Simulation summary

crystal, case, functional, remark, result
gaseous LaH(NHMe)2, name: hydridobis(methylamido)lanthanum, ωB97M-V//ωB97X-D3(BJ), -, La 6s character of the excess-electron orbital in the relaxed anion 38 %; La 5d character of the excess-electron orbital in the relaxed anion 22 %; share of the attached electron's orbital in the relaxed anion not accounted for by the isolated atoms' occupied shells 36 %; r_rms of the extra electron's orbital in the relaxed anion 3.4 angstrom
gas-phase reaction Ti(NEtMe)4 + H2 → TiH(NEtMe)3 + HNEtMe, -, PBE0-D3(BJ), -, imaginary frequency of the transition state (absolute value) 1147 cm⁻¹; length of the cleaving H-H bond at the saddle point 1.050 angstrom; length of the Ti-N bond being cleaved at the first-order saddle point 2.106 angstrom; forming N-H bond length in the transition state 1.286 angstrom; forming Ti-H bond length in the transition state 2.062 angstrom
first transition state in the aqueous cleavage of the Si-O bond of Si(OH)3-OAs(OH)2 (a cluster model of arsenic-doped oxide) by HF2⁻, "3 further explicit waters, etchant at 1 mol/L, associative path; at this point: Si-F forms and H transfer", ωB97M-V/SMD//B3LYP-D4, -, WBI of the Si–O bond to the leaving group 0.72; IAO net charge q(Si) of the central atom 1.89 e; IAO charge on the leaving O -0.97 e; Wiberg bond index of the forming Si–F bond 0.20
an extra Zn atom in amorphous AlN, "charge 0, mean over cells' lowest sites", DD-PBE0 on r2SCAN geometries, not checked against measurements; a learned potential made the glass, E_sol vs. isolated Zn atom 0.28 eV